First-principles data

| Formula | Symmetry | Functional | Remark | Result |
|---|---|---|---|---|
| BaMg$_{2}$Sn$_{2}$ | P4/nmm | DFT-r2SCAN | - | interband part of Im ε(ω) at a photon energy of 3 eV 18; interband part of Im ε(ω) at a photon energy of 5 eV 5.0 |
| NiCuSi | P2$_{1}$/m | DFT-r2SCAN | - | 450 nm reflectance 50 %; 550 nm reflectance 57 %; 633 nm reflectance 62 %; 650 nm reflectance 63 % |
| Mg4AgAu2 | R-3m | DFT-r2SCAN | - | mean Mg Bader volume 6.7 Å³; mean Ag Bader volume 25.0 Å³; mean Au Bader volume 41.4 Å³ |
| Cs$_{2}$KTlF$_{6}$ | C2/m | DFT-r2SCAN | - | ΔE(VB1–VB2) 0.00 eV |
| ZrOSCl$_{6}$ | P2$_{1}$/c | r2SCAN+rVV10 | elastically unstable | elastic constant C$_{46}$ -0.9 GPa |
| NiInNbS$_{3}$ | Cmcm | DFT-r2SCAN | metallic, and in good metals electrons carry most of the heat | K/G 1.64; longitudinal wave speed c$_{L}$ 3.98 km/s; v$_{t}$ 2.31 km/s; average sound velocity 2.56 km/s; θ$_{D}$ 288 K; κ$_{min}$ 0.68 W/(m K) |
| Ba2PtAu3Ga4 | P-4m2 | DFT-r2SCAN | - | intraband plasma frequency 4.46 eV; RMS Fermi velocity 5.93 ×10⁵ m/s; ρ·λ 15.7 ×10⁻¹⁶ Ω m²; minimum unscreened plasma frequency 3.23 eV; largest principal value of ω$_{p}$ 4.96 eV; resistivity–mean free path product along the best axis 12.5 ×10⁻¹⁶ Ω m² |
| Hf$_{2}$ZrIn | I4/mmm | DFT-r2SCAN | - | theoretical band gap with SOC 0.00 eV |
| ScHf$_{2}$Sn | Cmcm | DFT-r2SCAN | - | DOS at E$_{F}$ 0.52 per eV per atom |
| Cs$_{2}$PtH$_{6}$ | Fm$\bar{3}$m | DFT-r2SCAN | - | m$_{e}$* 0.96 m0 |
| C6H8N2O4 | P21/c | r2SCAN+rVV10 | - | zz component of the N electric-field-gradient tensor in its principal axis system -9.04 ×10²¹ V/m²; (V$_{xx}$ − V$_{yy}$)/V$_{zz}$ at the N site 0.48; magnitude of the N quadrupole coupling constant 4.47 MHz; N NQR frequency ν$_{NQR}$ (highest line) 3.88 MHz |
| monoclinic YMn9Fe3 intermetallic | C2/m, monoclinic | DFT-r2SCAN | - | 4d-projected electron count per Y site in the occupied bands 2.4; occupied Y 4d band centre relative to E$_{F}$ -2.17 eV; 3d-projected electron count per Mn site in the occupied bands 5.6; occupied Mn 3d band centre relative to E$_{F}$ -3.03 eV; 3d-projected electron count per Fe site in the occupied bands 6.9; occupied Fe 3d band centre relative to E$_{F}$ -2.22 eV |